Be5Sc (space group P6/mmm, no. 191) ((0001) in-plane biaxial strain of -1.5%) was studied in DFT-LDA, where its volume per atom equals 9.7 Å³ per atom.